DD-PBE0 on HSE06 geometries gives Rh on Ti's site in tetragonal SrTiO3 (I4/mcm) (charge 0, spin 1/2, about C1 symmetry) (remark: some of the distortion may be the host's own) a net spin magnetization summed over all O sites of 0.37 electrons, a net spin magnetization summed over all Rh sites of 0.63 electrons, a net spin magnetization summed over all Sr sites of 0.00 electrons and a net spin magnetization summed over all Ti sites of -0.01 electrons.
r2SCAN on HSE06 geometries predicts that Zn on Sn's site in rutile SnO2 (P42/mnm) (charge -1, spin 1/2, about Cs symmetry) has a net spin magnetization summed over all O sites of 1.02 electrons, a net spin magnetization summed over all Sn sites of -0.02 electrons and a net spin magnetization summed over all Zn sites of 0.00 electrons.
r2SCAN on HSE06 geometries gives Rh_Zr in baddeleyite (ZrO2) (+2 charge state, S = 3/2, symmetry close to C1) (remark: a lower, rearranged state exists) a net spin magnetization summed over all O sites of 1.92 electrons, a net spin magnetization summed over all Rh sites of 1.11 electrons and a net spin magnetization summed over all Zr sites of -0.03 electrons.
DD-PBE0 on HSE06 geometries gives V_O–S_O in wurtzite ZnO (Q = +1, S = 1/2, point group ~Cs) (remark: this charge is never the stable one) a net spin magnetization summed over all O sites of 0.30 electrons, a net spin magnetization summed over all S sites of 0.05 electrons and a net spin magnetization summed over all Zn sites of 0.65 electrons.